* monoclinic CCl2OS in P2_1/c, no. 14: rVV10 incompressibility 12 GPa
* triclinic ZnAg2Br2I2 in P1, no. 1: HSE06 hybrid DFT incompressibility 13 GPa
* trigonal InScPo2 in P-3m1, no. 164: DFT (PBEsol) incompressibility 36 GPa
* MgZrRhIn in F-43m: DFT (PBEsol) incompressibility 127 GPa
* cubic Ir4YMg in F-43m, no. 216: MACE-MPA-0 (machine-learned potential) incompressibility 197 GPa
* tetragonal Ga6NiLi in P4/mmm, no. 123: r2SCAN meta-GGA incompressibility 71 GPa
* tetragonal ZrY4N5 in I4/m, no. 87: DFT (PBEsol) incompressibility 190 GPa
* Ca2CN2H2 in P-3m1, on the lattice of Sr2CN2H2: PET-OMat-S (machine-learned potential) incompressibility 21 GPa
* tetragonal Al3PtNi4 in P4/mmm, no. 123: PET-OMat-S (machine-learned potential) incompressibility 177 GPa
* tetragonal LuBaTe2F in P4/mmm, no. 123: HSE06 hybrid DFT incompressibility 49 GPa
* tetragonal CuPtK5O2 in P4/mmm, no. 123: r2SCAN meta-GGA incompressibility 24 GPa
* trigonal Ta2K2Se3S in P3m1, no. 156: r2SCAN meta-GGA incompressibility 71 GPa
* rhombohedral CoInS2 in R-3m, no. 166: MACE-MPA-0 (machine-learned potential) incompressibility 45 GPa
* CsKLiSb in P21/m: DFT (PBEsol) incompressibility 14 GPa
* orthorhombic PdTa3 in Cmmm, no. 65, pressurized to 8 GPa: HSE12s incompressibility 242 GPa
* ScRhGeAl4 in P4/mmm: PET-OMat-S (machine-learned potential) incompressibility 93 GPa
* CuPt-ordered In2PAs: GFN1-xTB (tight binding) incompressibility 60 GPa
* NaCuI6 in P-1, on the lattice of NaAuI6: HSE06 hybrid DFT incompressibility 4 GPa
* BeCd2Se2Te in P3m1: r2SCAN meta-GGA incompressibility 53 GPa
* tetragonal CoRhV2 in P4/mmm, no. 123: DFT (PBEsol) incompressibility 253 GPa
* cubic RuCoAs in F-43m, no. 216: DFT (PBEsol) incompressibility 215 GPa
* cubic IrMnMoGe in F-43m, no. 216: SevenNet-l3i5 (machine-learned potential) incompressibility 207 GPa
* Co2PtPd in P4/nmm: EAM (force field) incompressibility 203 GPa
* tetragonal CuCaSr4 in P4/mmm, no. 123: DFT (PBEsol) incompressibility 17 GPa
* orthorhombic Au5Fe2Si in Pbam, no. 55, lattice parameters set to Fe2Rh5Si values: r2SCAN meta-GGA incompressibility 358 GPa
* tetragonal Pd3MnHf4 in P4/mmm, no. 123, lattice parameters set to Ti4MnPd3 values: DFT (PBEsol) incompressibility 300 GPa
* CuIn3Sb2Se2 in P-4m2: PET-OMAD-S (machine-learned potential) incompressibility 49 GPa
* trigonal Cd2Cu2Ca3P4 in P-3m1, no. 164, lattice parameters set to Ca3Cu2Zn2P4 values: PET-OMAD-S (machine-learned potential) incompressibility 93 GPa
* IrCo12Ga3 in P4/mmm: SevenNet-0 (machine-learned potential) incompressibility 186 GPa
* rhombohedral cadmium(II) sulfide (CdS) in R-3m, no. 166: HSE06+D3 incompressibility 30 GPa [measured: CdS (P63mc): bulk modulus = 59 GPa]
* monoclinic Ni5Nb in C2/m, no. 12: PET-OMat-S (machine-learned potential) incompressibility 197 GPa
* trigonal Ti2NbCr3N6 in P3m1, no. 156: PET-OMat-S (machine-learned potential) incompressibility 232 GPa